crystal & symmetry & functional & mean atomic volume of the MLFF-optimized structure [Å³/atom] & MLIP formation energy (MLIP-relaxed structures) [eV per atom] & ML-potential decomposition energy (negative if stable, all structures relaxed with the same potential) [meV/atom] \\
\hline
tetragonal MnInSn & P4/nmm & the learned potential PET-OMATPES, at its own relaxed structure and not DFT's & 22.10 & -0.099 & -5 \\